| Compound | Space group | Case | Functional | Remark | Result |
|---|---|---|---|---|---|
| GeAsSe | Pnna | P interstitial defect | HSE06 hybrid DFT | the guest may have taken a host atom's site | shortest P–As bond length, q = +3 2.36 Å; shortest P–As bond length, q = +2 2.35 Å |
| zinc-blende AlAs | F-43m | P on Al's site | DD-RSH-CAM | - | shortest P–As bond length, q = +2 2.38 Å; phosphorus displacement from the lattice site in the +2 charge state 0.02 Å; shortest P–As bond length, q = +1 2.41 Å; phosphorus displacement from the lattice site in the +1 charge state 0.03 Å; shortest P–As bond length, q = 0 2.43 Å; phosphorus displacement from the lattice site in the 0 charge state 0.13 Å |